{"formula": "Au2CdGeO4", "sg": "P-3m1, #164", "case": "in the Ag2CdGeO4 lattice", "xc": "PBE+D3(BJ)", "electronic DOS in a window of about ±0.2 eV centered on the Fermi energy [states/eV per atom]": 0.473}
{"formula": "Ru3Co", "sg": "P-6m2, #187", "case": "+1% biaxial strain parallel to (0001)", "xc": "DFT (PBEsol)", "remark": "doubtful", "electronic DOS in a window of about ±0.2 eV centered on the Fermi energy [states/eV per atom]": 1.224, "mean Fermi velocity ⟨vF⟩ [10⁵ m/s]": 3.537, "half-trace of the in-plane stress tensor (compression negative) [GPa]": 8.101, "spin polarization around the Fermi energy [%]": -12.78}
{"formula": "Ni3Fe", "sg": "I4/mmm, #139", "case": "+2.4% biaxial strain parallel to (001)", "xc": "DFT (PBE)", "electronic DOS in a window of about ±0.2 eV centered on the Fermi energy [states/eV per atom]": 0.988, "mean Fermi velocity ⟨vF⟩ [10⁵ m/s]": 2.441, "spin polarization around the Fermi energy [%]": -67.39, "largest local spin magnetic moment μ_spin [Bohr magnetons]": 2.805, "experiment": "unstrained Ni3Fe (Cu3Au type (L1_2), Pm-3m): ordered moment = 2.97 μB (for Fe, 298 K, neutron diffraction and magnetization)"}
{"formula": "cubic PbMoO3", "xc": "r2SCAN meta-GGA", "electronic DOS in a window of about ±0.2 eV centered on the Fermi energy [states/eV per atom]": 0.398, "Hill-averaged shear modulus GH [GPa]": 53.34, "E_Hill [GPa]": 147.4, "stiffness matrix element C11 [GPa]": 332.5, "stiffness matrix element C12 [GPa]": 145.7, "stiffness matrix element C44 [GPa]": 36.00}